A surface Hf atom (bonded to 7 O, and to F of the adsorbate; 4.5 Å below the adsorbate-free surface's top heavy atom) beside reacted F2 (split into 2 × F (on Hf)) on amorphous HfO2 with 6.7 F per nm² (coverage 0.84 per nm²) was studied in r2SCAN on r2SCAN+rVV10 geometries (remark: one small patch, and a learned potential made the glass; the surface is metastable, as it has a lower form; other products may be lower), where its Bader effective charge of hafnium in the ground state equals 2.63 e and its net Bader charge of the core-ionized hafnium atom, core-hole charge included equals 2.77 e.